DFT results

compound, symmetry, theory, remark, energy of mixing from BiSbS2I2 and BiAsS2I2 in the Pmc21 structure [meV/atom]
Bi₂SbAsS₄I₄, Pm, PBE+D3, doubtful: it includes the strain energy of another functional's geometry, 1.405